Calculations on a defect pair of a chlorine interstitial defect and substitutional selenium in Si (charge 0, spin 1/2, about Cs symmetry, nucleus: Si with 4 Si at 2.35 to 2.37 Å, 5.82 Å from the atom with the most spin, mean of 2 alike) with r²SCAN on HSE06 geometries (remark: probably depends on the cell's size; sensitive to the k-mesh; the isotropic part lacks core polarization) yield an isotropic hyperfine constant a(²⁹Si) of -18.9 MHz and an A<sub>dip</sub>(²⁹Si) (A∥ = A<sub>iso</sub> + 2A_dip) of -0.40 MHz.